ScIn3Se6 (Pmm2) / r²SCAN+rVV10 / density 5.36 g/cm³ / energy above competing phases 11 meV/atom / cohesive energy 3.83 eV/atom
TiRuO4 (I41/a) / DFT (r2SCAN) / largest altermagnetic splitting 0.47 eV / mean altermagnetic splitting 0.104 eV / lead of the best altermagnetic order over the best other 10.4 meV per magnetic atom
La4NiMn3O12 (P-1) / r²SCAN+U / shear modulus 81 GPa / Young's modulus 208 GPa
Rb3AgO(NO3)F (P-62m), nonmagnetic calculation / DFT (r2SCAN) / formation energy -1.30 eV per atom
Th2NiC2 (I4/mmm) / r²SCAN with the coupling to phonons / Sommerfeld coefficient γ in r2SCAN 3.62 mJ/(mol K²)
thiospinel NiCo2S4 / DFT (r2SCAN) / logarithmic mean energy of the phonons that couple in r2SCAN 25.3 meV / product of λ and the phonons' mean square energy in r2SCAN 324 meV²
Th5Pt4Cd (Pmmm) / DFT (r2SCAN) / bulk modulus 91 GPa
TiW8Mn (R-3m) / DFT (r2SCAN) / bulk modulus 262 GPa
ZrCrSi (P-62m) / DFT (r2SCAN) / bulk modulus 138 GPa
BiCoO3 (Cc) / r²SCAN+U / magnetisation 0.00 T / lead of parallel spins over the best other order -86 meV per magnetic atom
ZnAu3GaSe4 (P2/m) / r²SCAN+rVV10 (remark: the magnetic order is undecided) / largest atomic moment 0.06 μB / magnetisation 0.01 T / size of the spin polarisation at Fermi level 11 %
W2Mo2Mn (Cmme) / DFT (r2SCAN) (remark: the magnetic order is undecided) / largest atomic moment 3.69 μB / magnetisation 0.00 T / size of the spin polarisation at Fermi level 0.00 % / lead of parallel spins over the best other order -137 meV per magnetic atom
Fr3ScF6 (Fm-3m), (100)-oriented surface / DFT (r2SCAN) / surface energy 0.29 J/m²
BaCa2O3 (P3) / DFT (r2SCAN) / formation energy -3.00 eV per atom
CuGe2Sb2 (P3) / r²SCAN+rVV10 / density 6.28 g/cm³ / energy above competing phases 49 meV/atom / cohesive energy 3.52 eV/atom / states at Fermi level 0.15 per eV per atom
Ba3BiSnO4 (P-1) / DFT (r2SCAN) / volume 23.1 Å³ per atom
Li2FeO3 (C2/m) / r²SCAN+U / largest atomic moment 3.45 μB / magnetisation 0.93 T / lead of parallel spins over the best other order 2 meV per magnetic atom
TaTcO4 (I41md) / DFT (r2SCAN) / formation energy -2.40 eV per atom
YCoHfN3 (Pmmn) / r²SCANh / calculated least direct gap 1.08 eV / density 8.76 g/cm³
Sn(OH)Br (R-3) / r²SCAN+rVV10 / formation energy -1.03 eV per atom
Nb4Mn8AlSn3 (Pm-3m), double counting: fixed, bands: r2scan, kelvin: 600 / r²SCAN+DMFT at 600 K with a fixed double counting / magnetic ions' share of the states at the poorer edge of the gap by DMFT, taken as 0 if there is no gap or a wide band sets it 0.00 %
Ni2TiS4 (Imma) / DFT (r2SCAN) / density 4.16 g/cm³ / energy above competing phases 39 meV/atom / cohesive energy 4.55 eV/atom / states at Fermi level 0.32 per eV per atom
Co3Cu4 (I4/mmm) / DFT (r2SCAN) / density 9.13 g/cm³ / cohesive energy 4.20 eV/atom / states at Fermi level 0.47 per eV per atom
InZrRuO6 (P312) / r²SCAN+U / largest atomic moment 1.64 μB / magnetisation 0.00 T / lead of parallel spins over the best other order -45 meV per magnetic atom